compound, case, method, remark, result
amorphous SiO2 with 4.1 OH per nm², "Si(NCO)4 adsorbed on a full inhibitor layer of (dimethylamino)trimethylsilane (bound by SiMe3(NMe2) + H* → SiC3H9* + C2H7N; 2.8 per nm²), less one molecule per cell,, 1.45 nm² cell", transition-state theory on r2SCAN+rVV10, not checked against measurements; one patch of a glass that a learned potential made; the slab has a lower form; with estimated vibrations, "Arrhenius parameter Ea of molecular desorption at 250 °C 0.81 eV; base-10 logarithm of the Arrhenius A factor for non-dissociative desorption in s⁻¹ at 250 °C 17.8; lg(k_des/s⁻¹), molecular desorption, T = 150 °C 8.2; lg(k_des/s⁻¹), molecular desorption, T = 250 °C 10.0; lg(k_des/s⁻¹), molecular desorption, T = 350 °C 11.3"
bare W(110) surface, "reaction [C4H9S]* + Hf(NEtMe)4 → NEtMe* + [C4H9S]Hf(NEtMe)3 (Hf(NEtMe)4 = tetrakis(ethylmethylamido)hafnium) at a full inhibitor layer of butanethiol (bound by BuSH → C4H9S* + ½ H2; 6.1 per nm²), 1.48 nm² supercell, gas pressure 10 Pa", transition-state theory on r2SCAN+rVV10, "not checked against measurements; an inhibitor lifts off the surface, over an unknown barrier; from a constrained structure, not a true saddle; with estimated vibrations", log10(ν / s⁻¹) of the reaction out of the adsorbed state at 250 °C 9.4; log10[k(250 °C)/s⁻¹] for the adsorbed precursor state reacting -80.9
aminated m-HfO2(001) (3.8 μ-NH2 and 3.8 μ-OH per nm²), "reaction N-H* + Ru(EtCp)2 → N-Ru(EtCp)* + EtCpH (Ru(EtCp)2 = bis(ethylcyclopentadienyl)ruthenium), surface cell area 1.06 nm²", ωB97M-V//r2SCAN+rVV10, r2SCAN+rVV10 missed its lab check on barriers; the slab has a lower form, energy of the transition state with respect to the separated reactants 1.73 eV
bare Cu(111) surface, "(tert-butylimido)tris(dimethylamido)tantalum adsorbed, surface cell area 1.48 nm²", r2SCAN+rVV10, -, change in surface dipole moment per simulation cell upon adsorption (positive when its positive end faces outward) 0.99 e Å; ΔΦ -1.21 eV; ZPE correction to the adsorption energy 0.07 eV; molar entropy of adsorption (harmonic) at 250 °C and 1 bar -285 J/(mol K)
bare (110) face of NiAl, "reaction Hf(NEtMe)4 → C12H31HfN4* + H* (by C-H scission; Hf(NEtMe)4 = tetrakis(ethylmethylamido)hafnium), 0.92 nm² supercell, gas pressure 10 Pa", transition-state theory on r2SCAN+rVV10, this method missed its lab check on sticking probabilities; crowded by its periodic images; with estimated vibrations, Arrhenius activation energy for reaction from the adsorbed state (250 °C) 0.68 eV; log10(ν / s⁻¹) of the reaction out of the adsorbed state at 250 °C 13.4; log10[k(250 °C)/s⁻¹] for the adsorbed precursor state reacting 6.9; log10 of the rate constant of the reverse reaction in s⁻¹ at 250 °C 9.7; log10 of the reaction probability per impingement at T = 250 °C 0.0
bare Ru(0001) surface, "bis(ethylcyclopentadienyl)ruthenium adsorbed on a full inhibitor layer of (diethylamino)trimethylsilane (bound by SiMe3(NEt2) → SiC7H18N* + ½ H2; 1.9 per nm²), surface cell area 1.57 nm²", r2SCAN+rVV10, -, closest H···H contact between the adsorbed molecule and the inhibitor layer 2.10 Å; z-position of the precursor Ru relative to the top heavy atom of the undisturbed layer 3.0 Å; q_Bader of the adsorbed molecule 0.00 e
bare (100) face of TiN, "bis(ethylcyclopentadienyl)ruthenium adsorbed on a full inhibitor layer of benzaldehyde (bound by benzaldehyde → benzaldehyde*; 2.2 per nm²), surface cell area 1.78 nm²", transition-state theory on rev-vdW-DF2//r2SCAN+rVV10, not checked against measurements; with estimated vibrations, "Arrhenius parameter Ea of molecular desorption at 250 °C 0.66 eV; lg(k_des/s⁻¹), molecular desorption, T = 150 °C 10.3; lg(k_des/s⁻¹), molecular desorption, T = 250 °C 11.9; lg(k_des/s⁻¹), molecular desorption, T = 350 °C 12.9"
hydroxylated monoclinic ZrO2 (-111) surface with a bridging OH density of 4.5 nm⁻², "MoCl5 adsorbed on a full inhibitor layer of ethanol (bound by EtOH + OH* → C2H5O* + H2O; 4.5 per nm²), surface cell area 1.33 nm²", rev-vdW-DF2//r2SCAN+rVV10, not checked against measurements, non-dissociative adsorption energy (negative if bound) -0.54 eV